Calculated properties

With r²SCAN+rVV10, we obtain for a freestanding (101)-oriented tetragonal HfO$_2$ (P42/nmc) thin film with a thickness of 5 cation layers (indexed in a 3.6 × 3.6 × 5.2 Å basis, double-sided H$_2$O adsorption, 5 per side per 45 Å² cell) (remark: the same calculation in HSE06 missed its lab check; it may have no barrier to the lower form; some molecules are loosely bound and turn easily; sensitive to the arrangement of H; only metastable; the k-mesh can miss a band edge) a bulk-referenced ionization potential (average of the two surfaces) of 5.62 eV. Calculations on an unsupported 6-cation-layer ZrO$_2$ (001) slab cleaved from the antipolar Pbca phase (indexed on a 10.1 × 5.3 × 5.1 Å cell, bare, doped with 2 N for O and 1 O vacancy per 53 Å² cell, dopants in the second cation layer) with r²SCAN+rVV10 (remark: not checked against measurements; includes a lasting rearrangement of the host; includes a move of the O vacancy to the surface; the k-mesh can miss a band edge) yield a dopant-side surface ionization potential of 7.43 eV, a far-side ionization potential (IP) of 6.72 eV, an electron affinity E$_{ea}$ of the film face nearer the dopant atoms of 3.83 eV, a far-side electron affinity of 3.12 eV and a calculated electronic band gap (counting any surface states) of 3.59 eV. With one-shot HSE06 on r²SCAN+rVV10 orbitals and geometries, we obtain for the 4-cation-layer brookite TiO$_2$(210) slab in vacuum (indexed in a 9.2 × 5.4 × 5.1 Å basis, double-sided H$_2$O adsorption, 7 per side per 73 Å² cell) (remark: not checked against measurements; some molecules are loosely bound and turn easily; sensitive to the arrangement of H; the k-mesh can miss a band edge) an ionization energy averaged over both surfaces of 7.50 eV. Calculations on a free-standing ($\bar{1}$11) slab of monoclinic (P21/c) ZrO$_2$ with 6 cation layers (bare termination, 44 Å² cell containing 1 Nb in place of Zr and 1 N in place of O, at the outermost cation layer) with r²SCAN+rVV10 (remark: not checked against measurements; the k-mesh can miss a band edge) yield a dopant-side surface ionization potential of 6.70 eV, a far-side ionization potential (IP) of 6.84 eV, an electron affinity E$_{ea}$ of the film face nearer the dopant atoms of 3.12 eV, a far-side electron affinity of 3.27 eV and a calculated electronic band gap (counting any surface states) of 3.57 eV. Calculations on a free-standing La$_2$O$_3$ (10$\bar{1}$0) thin film of 4 cation layers (hexagonal, P-3m1) (indexed using lattice parameters 3.9, 3.9 and 6.1 Å, 2×1 simulation cell, 5 H$_2$O per 48 Å² added to each of the two surfaces) with r²SCAN+rVV10 (remark: not checked against measurements; sensitive to the arrangement of H; the k-mesh can miss a band edge) yield an ionization energy averaged over both surfaces of 5.51 eV, an average electron affinity (EA) of the top and bottom surfaces of 1.30 eV and a calculated electronic band gap (counting any surface states) of 4.21 eV. Calculations on a free-standing (001) slab of polar orthorhombic (Pca21) ZrO$_2$ with 6 cation layers (c polar, 53 Å² 1×2 cell, 2 × (OH⁻ on the P+ surface, H⁺ on the P− surface), 1 Zn replacing Zr in the outermost cation layer at P+, 1 oxygen vacancy per cell) with r²SCAN+rVV10 (remark: not checked against measurements; the doped film is only metastable; sensitive to the arrangement of H; the k-mesh can miss a band edge) yield an IE (positive polar face) of 7.13 eV, an IE of the P⁻ face of 5.54 eV, an electron affinity of the positive polar surface of 3.64 eV, a χ (P⁻ surface) of 2.04 eV and a calculated electronic band gap (counting any surface states) of 3.50 eV. Calculations on a free-standing (001) film of 6 cation layers cut from polar orthorhombic (Pca21) ZrO2 (polar axis c, 1×2 cell, with 2 × (OH⁻ added on the positive face and H⁺ added on the negative face), doped with 1 Mg for Zr and 1 O vacancy per 53 Å² cell, dopants in the outermost cation layer at the polarization's positive face) with one-shot HSE06 on r²SCAN+rVV10 orbitals and geometries (remark: not checked against measurements; the doped film is only metastable; includes a lasting rearrangement of the host; sensitive to the arrangement of H; the k-mesh can miss a band edge) yield an IE (positive polar face) of 6.91 eV, an IE of the P⁻ face of 6.22 eV, an electron affinity of the positive polar surface of 2.16 eV, a χ (P⁻ surface) of 1.48 eV and a calculated electronic band gap (counting any surface states) of 4.74 eV. With r²SCAN+rVV10, we obtain for an isolated slab of 6 cation layers cleaved from bulk rutile TiO$_2$ (P42/mnm) along the (110) plane (2×1 supercell, non-passivated, 1 Be_Ti and 1 V_O in each 38 Å² cell, dopants placed in the outermost cation layer) (remark: not checked against measurements; the k-mesh can miss a band edge) a dopant-side surface ionization potential of 7.73 eV, a far-side ionization potential (IP) of 7.63 eV, an electron affinity E$_{ea}$ of the film face nearer the dopant atoms of 5.39 eV, a far-side electron affinity of 5.29 eV and a calculated electronic band gap (counting any surface states) of 2.34 eV.